crystal	symmetry	system	method	remark	result	experiment
La2Al3I12Cl3	R32	-	DFT-HSE06	-	calculated direct gap E_g^dir 4.46 eV	-
YNO4	I41/amd	-	DFT-r2SCAN	-	incompressibility 130 GPa	-
KMnH3	Pm-3m	-	DFT-r2SCAN	-	largest site-resolved magnetic moment 3.76 Bohr magnetons; saturation magnetization 0.00 T; energy of the lowest non-ferromagnetic order relative to the ferromagnetic state -129.4 meV per magnetic atom	-
In4Ga2Bi3	R-3m	-	DFT-r2SCAN	-	average volume per atom 28 Å3/atom	-
Cd2B2O5	P-1	-	r2SCANh	-	magnetic moment 0.0 μ_B/atom	-
Li5AlSi2	Pmmn	-	DFT-PBE	-	mass density 1.50 g/cm3; ΔE vs. competing phases -7 meV per atom; cohesive energy per atom 2.83 eV per atom; DOS at E_F 0.10 per eV per atom	-
ScNi (0 1 0) surface	Cmcm	NM calculation	DFT-r2SCAN	-	vacuum work function 3.2 eV	-
LiPbH3	Pm-3m	-	DFT-r2SCAN	-	mass density 6.67 g/cm3; ΔE vs. competing phases 354 meV per atom; cohesive energy per atom 2.11 eV per atom	-
CsTlO2	R-3m	-	an optimally tuned hybrid (PBE-based)	-	tuned SR EXX fraction 14.0 %; WF spread Ω for the orbital used to tune the hybrid 1.32 Å²	-
Ag2CrO4	Pnma	-	DFT-r2SCAN	-	magnetic moment 0.0 μ_B/atom	-
CaH(NH2)	I4_1md	-	DFT-r2SCAN	-	calculated direct gap E_g^dir 4.56 eV	-
Hf3ZrO8	Pm	-	DFT-r2SCAN	-	mass density 10.49 g/cm3; ΔE vs. competing phases 109 meV per atom; cohesive energy per atom 7.64 eV per atom	-
Cs3LuO3	C2/m	-	DFT-HSE06	-	calculated direct gap E_g^dir 3.79 eV	-
Mn2TcF6	P-31m	-	r2SCAN+U	-	calculated direct gap E_g^dir 2.44 eV	-
NaAuO2	C2/m	-	DFT-HSE06	-	calculated direct gap E_g^dir 3.39 eV	-
Cu3(BO3)2	P-62m	-	DFT-r2SCAN	-	formation energy per atom -1.5 eV per atom	-
SeS	C2	-	DFT-r2SCAN	-	mass density 3.26 g/cm3; ΔE vs. competing phases 27 meV per atom; cohesive energy per atom 2.71 eV per atom	SeS (phase not stated): density 3.2 g/cm³
Er(OH)2Cl	P21/m	-	DFT-HSE06	4f levels left out	calculated direct gap E_g^dir 6.24 eV	-
GdScIr4	F-43m	-	DFT-r2SCAN	-	incompressibility 221 GPa	-
Cs3BiCl6	I4/m	-	DFT-HSE06	-	calculated E_gap 5.0 eV	-
LaCuTc2O6	R32	-	r2SCAN+rVV10	-	mass density 7.11 g/cm3; ΔE vs. competing phases 119 meV per atom; cohesive energy per atom 5.87 eV per atom	-
MgCd(SeO3)2	P2_1/c	-	DFT-r2SCAN	-	magnetic moment 0.0 μ_B/atom	-
Y2NiAs2	P6_3/mmc	-	DFT-HSE06	-	calculated E_gap 0.0 eV	-
Ca2YN2	Pmmn	-	DFT-r2SCAN	-	mass density 3.29 g/cm3; ΔE vs. competing phases 45 meV per atom; cohesive energy per atom 4.85 eV per atom; DOS at E_F 0.22 per eV per atom	-
BaAl4S7	Fmm2	-	r2SCANh	-	magnetic moment 0.0 μ_B/atom	-
NaEuCl3	R3c	-	r2SCAN+rVV10	-	magnetic moment 1.4 μ_B/atom	-
ClF5	I4	-	r2SCAN+rVV10	-	mass density 2.76 g/cm3; ΔE vs. competing phases -198 meV per atom; cohesive energy per atom 1.68 eV per atom	-
Na2LiCuTe2	Ibam	-	DFT-PBE	-	average volume per atom 24 Å3/atom	-
ZrOs2Si2	I4/mmm	-	DFT-r2SCAN	-	average volume per atom 16 Å3/atom	-
Li3LaAs2	C2/m	NM calculation	DFT-PBE	-	mass density 4.40 g/cm3; cohesive energy per atom 3.43 eV per atom	-
Sr2Cu3O2(BO3)2	C2/m	-	DFT-r2SCAN	-	mass density 4.12 g/cm3; ΔE vs. competing phases 115 meV per atom; cohesive energy per atom 5.37 eV per atom	-
Hf2O3Cl2	C2/m	-	DFT-HSE06	-	calculated direct gap E_g^dir 6.53 eV; mass density 4.92 g/cm3; ΔE vs. competing phases 74 meV per atom	-